We ran r²SCAN+D3(BJ)+SOC on IrB3 [P-6m2, hexagonal] and found that its electronic DOS in a window of about ±0.2 eV centered on the Fermi energy is 0.383 states/eV per atom and its ⟨v_F⟩ is 5.785 10⁵ m/s.